Calculated properties

According to HSE06 hybrid DFT, Ba replacing Al in α-aluminum oxide (R-3c) (charge state -1, Ba relaxed off-center) has a Ba self-force constant along the softest principal axis of 15.1 eV/Å², a Ba self-force constant in the principal direction of intermediate stiffness of 33.1 eV/Å² and an on-site force constant of Ba along the stiffest direction of 33.1 eV/Å².